DFT results

When Y3Sc4 (Immm) is calculated with r2SCAN, the magnetic moment per atom is 0.0 Bohr magnetons per atom.
We ran r2SCAN+rVV10 on CuSO4 (Pban) and found that its magnetic moment per atom is 0.0 Bohr magnetons per atom.
When LiPdH2F8 (P-1) is calculated with r2SCAN+rVV10, the magnetic moment per atom is 0.1 Bohr magnetons per atom.
When FeCo3Ga2 (P4/mmm) is calculated with r2SCAN, the magnetic moment per atom is 0.9 Bohr magnetons per atom.
We ran r2SCAN on LaCo2Si (R-3m) and found that its magnetic moment per atom is 0.0 Bohr magnetons per atom.
We ran r2SCAN on Y8CoCu2 (C2/m) and found that its magnetic moment per atom is 0.1 Bohr magnetons per atom.
We ran r2SCAN+U on CrOF (P21/m) and found that its magnetic moment per atom is 0.0 Bohr magnetons per atom.
We ran r2SCAN+U on Nb9MoO25 (C2) and found that its magnetic moment per atom is 0.0 Bohr magnetons per atom.